Computed values

tetragonal Ba1 Te3 in P-421m; the study of doping limits (r²SCAN+rVV10, against HSE06's band edges); EF − EV at the p-type doping limit -0.09 eV
Zr2AlN MAX phase, face: (0 0 1), rich: N; r²SCAN; (001) surface energy γ for the lowest-energy termination at the nitrogen-rich limit 2.21 J m-2; WF of the (001) termination with the lowest surface energy at the N-rich chemical potential limit 3.99 eV
monoclinic Cl1 Mg1 S2 Sb1 in C2/m; r²SCAN+rVV10; atomic volume 22.3 A^3/atom
B2 CoAl in Pm-3m, (210) surface; r²SCAN; workfunction 4.33 eV
tetragonal Cs2 Ni1 O2 (110) surface in I4/mmm; PET-MAD, on structures that it relaxed and DFT didn't (remark: on (110), C next to Ni, H to O); dissociative adsorption energy of CH4 with fragments on neighboring sites, relaxed and evaluated with a machine-learned potential 0.11 eV
monoclinic Ce1 Mg1 Ru1 in C2/m; r²SCAN; shear modulus μ 18 GPa; Young's modulus of elasticity 50 GPa
rhombohedral Ag1 As1 Ge1 Se1 (0001) surface in R3m; the study of adsorption in BEEF-vdW (on RPBE's structures); BEEF-vdW ensemble spread in ΔE_ads(HCOO) 0.27 eV
tetragonal N5 Sc1 Zr4 (001) surface in I4/m; r²SCAN (remark: on (001), with the saddle 0.48 eV below the gas); r2SCAN E_act for surface dissociation of H2O (gas-phase initial state) 0.00 eV
tetragonal B2 Hf2 Ru5 Ta1 in P4/mbm; r²SCAN; net magnetization 0.00 Bohr magnetons per atom
tetragonal Se7 Y4 in P-4b2; optB86b-vdW; density 5.75 g cm⁻³; decomposition energy (negative if stable) 10 meV atom⁻¹; Fermi-level density of states 0.10 per eV per atom
MnGa7Ta8F48 in P1; r²SCAN (remark: the magnetic order is undecided); net magnetization 0.09 Bohr magnetons per atom
hexagonal Cu4 Ge1 Sn1 in P-6m2; r²SCAN; net magnetization 0.00 Bohr magnetons per atom
antiperovskite Mn3ZnN in Pm-3m; r²SCAN (remark: the magnetic order is undecided); net magnetization 2.05 Bohr magnetons per atom
orthorhombic As1 Cu1 Se1 in Pbcn, Cu-on-As antisite defect; the study of a defect in HSE06 (with r²SCAN's lattice and size correction); EA − E_VBM of the defect (HSE06) 0.14 eV; deepest defect transition level measured from the nearer of the VBM and CBM (HSE06) 0.23 eV
hexagonal Dy1 In1 Pt2 (0001) surface in P63/mmc; GGA-PBEsol; surface energy σ 1.43 J m-2
tetragonal Cu1 Na1 O1 in I4/mmm; HSE06; theoretical minimum direct energy gap 2.82 eV
tetragonal Ag1 Cu1 Hg1 Se4 Sn1 (213) surface in I-4; r²SCAN+rVV10; surface energy σ 0.50 J m-2
orthorhombic B2 C6 Ca1 in Fmm2; r²SCAN+rVV10; atomic volume 11.3 A^3/atom
monoclinic O8 Ti1 W2 in P2/c; HSE06; E_form -2.31 eV per atom
rhombohedral Al36 Co1 Ti36 Zr35 in R-3m; r²SCAN; E_form -0.35 eV per atom
Ba2CaO3 in P-3m1, interstitial Ag; r²SCAN, against HSE06's band edges; deepest defect level measured from the nearest band edge 0.85 eV
4H-SnS2; G₀W₀@r²SCAN (with r²SCAN's spin-orbit coupling added); theoretical direct QP gap (G₀W₀+SOC) 2.63 eV; theoretical minimum direct gap minus fundamental gap from G0W0 with spin-orbit coupling 0.24 eV
FeSi-type RuSi in P213, elements: metals; r²SCAN; lowest energy change on exchanging the positions of two dissimilar atoms 2.71 eV
orthorhombic Ag3 Li1 Pd2 (100) surface in Cmmm; r²SCAN; workfunction 4.32 eV